First-principles data

1. calcium chloride (CaCl2) (No. 225), (111) surface plane, 7.6 Å thick layer: r2SCAN meta-GGA calculated energy gap 5.9 eV [measured: bulk CaCl2 (Pnnm): band gap 10.5 eV (single crystal, XPS and quantum yield)]